Simulation summary

Formula & Symmetry & System & Theory & Remark & Phonon frequency (below which 50% of the heat is carried) [THz] & Phonon mean free path (below which 50% of the heat is carried) [nm] \\
\hline
3C-SiC & F-43m & In on C's site, charge +1, 2 unpaired electrons, no free-carrier scattering, 1e20 defects/cm³, 300 K, relaxation-time approximation & HSE06 (partly with r2SCAN force constants) + T-matrix and Boltzmann transport & the same calculation in r2SCAN missed its lab check on dopants that give free carriers; the defect's scattering is probably a little low; leaves out scattering by the defect's spin or reorientation; may not be converged in the phonon mesh; rough, as its electronic state depends on the k-points & 1.9 & 1100 \\